HSE06 with spin-orbit coupling gives triclinic BiCuS (#1) a theoretical energy gap of 0.0 eV.
r2SCAN predicts that the (100) facet of cubic Cs2KYH6 (#225) has a γ_surf of 0.3 J m-2.
r2SCAN+U+rVV10 gives Rb2Cu3O4 (R-3m) a mass density of 4.84 g/cm³.
r2SCAN gives tetragonal Ac2CuO4 (#129) a Wulff shape elongation of 1.02, a flatness of the equilibrium crystal habit of 1, a Wulff area ratio A_{hkl}/A_total for the dominant form of 48 %, a ⟨γ⟩_Wulff of 0.90 J m-2, an E_form (5 nm NP) of -2.696 eV atom⁻¹ and a sphericity of the equilibrium crystal shape of 0.93.
r2SCAN predicts that Pt7Ag5B2 (P31m) has a volume of 15 Å³ per atom.
PBEsol predicts that the (10-10) facet of hexagonal Ta4GeC3 (#194) has a γ_surf of 2.3 J m-2.
r2SCAN+rVV10 predicts that Ta32Se5S8 (Imm2) has a net magnetization of 0.0 μ_B/atom.
r2SCAN+rVV10 predicts that cubic CuZn6AlSe8 (#216) has a mass density of 5.20 g/cm³, a ΔE vs. competing phases of 23 meV/atom and a cohesive energy of 3.26 eV atom⁻¹.